First-principles data

1. YInSe₃ [R3m], freestanding sheet, 3-layer slab: HSE06+D3(BJ) (remark: doubtful) work function 4.37 eV
2. Ti₃Ir₄In [P4/mmm], mercury on the indium site, site fraction 1/4: PET-OMat-S (machine-learned potential) substitution energy 0.94 eV
3. palladium diselenide [Pbca], iridium on the palladium site, site fraction 1/8: hybrid DFT (HSE06) (remark: doubtful: it includes the strain energy of another functional's geometry) substitution energy -0.72 eV
4. Hf₂SSe₃ [P2/m]: PET-OMat-S+D3(BJ) (machine-learned potential) volume 23.7 Å³ per atom
5. Ge₂BiInTe₅ [P3m1], gallium on the indium site, site fraction 1/4: DFT (LDA) density of states within about 0.4 eV of the Fermi level 0.297 states/eV per atom
6. Li₂Nb₂Se₃S [P3m1]: hybrid DFT (HSE06) calculated band gap 1.04 eV
7. CaZn3Ge2 [C2/m], (110) surface, 7.8 Å film: hybrid DFT (HSE06) calculated band gap 0.00 eV
8. AuAsO₄ [I4̄], (100)-oriented surface, film 6.0 angstroms in thickness: HSEsol+SOC electron affinity 5.51 eV